{"compound": "Zr4CoAu", "space_group": "P4/mmm, no. 123", "method": "r²SCAN", "formation energy [eV/atom]": -0.33}
{"compound": "Rb2UI4F2", "space_group": "C2/m, no. 12", "method": "r2SCAN+U", "formation energy [eV/atom]": -2.16}
{"compound": "Y4AuC2Bi", "space_group": "P-6m2", "method": "r²SCAN", "formation energy [eV/atom]": -0.68}
{"compound": "ScNbGaC", "space_group": "P-6m2, no. 187", "method": "r²SCAN", "formation energy [eV/atom]": -0.67}
{"compound": "SrSc2In2", "space_group": "P4/mbm, no. 127", "method": "r²SCAN", "formation energy [eV/atom]": -0.42}
{"compound": "Sc4Ge2N", "space_group": "I4/mmm, no. 139", "method": "r²SCAN", "formation energy [eV/atom]": -1.22}
{"compound": "Sr3Zn11", "space_group": "Immm, no. 71", "method": "r²SCAN", "formation energy [eV/atom]": -0.21}
{"compound": "Sc3Zr3MnAs2", "space_group": "P-62m, no. 189", "method": "r²SCAN", "formation energy [eV/atom]": -0.70}
{"compound": "Zr6NiGe2", "space_group": "P-62m, no. 189", "method": "r²SCAN", "formation energy [eV/atom]": -0.60}
{"compound": "YCuBC", "space_group": "P4/nmm", "method": "r²SCAN", "formation energy [eV/atom]": -0.44}
{"compound": "MnPt8Ga2", "space_group": "C2/m, no. 12", "method": "r²SCAN", "formation energy [eV/atom]": -0.43}
{"compound": "Y4RuAu", "space_group": "C2/c, no. 15", "method": "r²SCAN", "formation energy [eV/atom]": -0.51}
{"compound": "LiCa2PdN", "space_group": "P4/mmm, no. 123", "method": "r²SCAN", "formation energy [eV/atom]": -0.67}
{"compound": "FeNi2Cu", "space_group": "I4/mmm, no. 139", "method": "r²SCAN", "formation energy [eV/atom]": -0.05}
{"compound": "Rb4PaNp3S8", "space_group": "R-3m, no. 166", "method": "r2SCAN+rVV10", "formation energy [eV/atom]": -1.87}
{"compound": "Ag2Au9Sn", "space_group": "P4/mmm, no. 123", "method": "r²SCAN", "formation energy [eV/atom]": -0.03}
{"compound": "Ba3NdRu2O9", "space_group": "P6_3/mmc, no. 194", "method": "r²SCAN", "formation energy [eV/atom]": -2.45}
{"compound": "Na2PdPb", "space_group": "C2/m, no. 12", "method": "r²SCAN", "formation energy [eV/atom]": -0.26}
{"compound": "Tl3PbPu2S6", "space_group": "C2/m, no. 12", "method": "r2SCAN+rVV10", "formation energy [eV/atom]": -1.21}
{"compound": "CaYCuZn", "space_group": "P4mm, no. 99", "method": "r²SCAN", "formation energy [eV/atom]": -0.22}
{"compound": "Ba2CaGaTe5", "space_group": "Cmc2_1, no. 36", "method": "r2SCAN+rVV10", "formation energy [eV/atom]": -1.41}
{"compound": "Y2MgTe4", "space_group": "C2/m, no. 12", "method": "r2SCAN+rVV10", "formation energy [eV/atom]": -1.48}
{"compound": "Fe6NiIr", "space_group": "Cmmm, no. 65", "method": "r²SCAN", "formation energy [eV/atom]": -0.10}
{"compound": "ErCoGa", "space_group": "Pnma", "method": "r²SCAN", "formation energy [eV/atom]": -0.49}
{"compound": "NbWMo", "space_group": "P3m1, no. 156", "method": "r²SCAN", "formation energy [eV/atom]": -0.07}
{"compound": "C12H12CdCl2N2", "space_group": "C2/c, no. 15", "method": "r2SCAN+rVV10", "formation energy [eV/atom]": -0.19}
{"compound": "La6RuIr2Pt", "space_group": "R3", "method": "r²SCAN", "formation energy [eV/atom]": -0.69}
{"compound": "C8H32Mg2N2O24", "space_group": "P-1", "method": "r2SCAN+rVV10", "formation energy [eV/atom]": -1.09}
{"compound": "Na3GdI3Br3", "space_group": "R3, no. 146", "method": "r2SCAN+rVV10", "formation energy [eV/atom]": -1.70}
{"compound": "Na3Bi3PaTe8", "space_group": "R-3m, no. 166", "method": "r2SCAN+rVV10", "formation energy [eV/atom]": -0.70}
{"compound": "Sc4PtGa3", "space_group": "Pmm2, no. 25", "method": "r²SCAN", "formation energy [eV/atom]": -0.84}
{"compound": "CaLaPd2", "space_group": "Fm-3m, no. 225", "method": "r²SCAN", "formation energy [eV/atom]": -0.74}